- Sb replacing Si at the interface between C49-TiSi2(010) and Si(001), 1.69×10¹⁴ per cm²: HSE06 (remark: the contact is strongly strained; a lone dopant may differ; an idealized interface; the same calculation in r2SCAN failed its lab check) site energy w.r.t. the main interface site (substitutional, bulk-like Si) 1.15 eV, solute energy relative to the main interface site (Si site, third atomic layer on the Si side) 0.57 eV, substitutional site energy on the Si site in the first atomic layer of C49-TiSi2, relative to the main interface site 0.00 eV, relative energy of a dopant substituting for Si in bulk C49-TiSi2 (main interface site = 0) 1.99 eV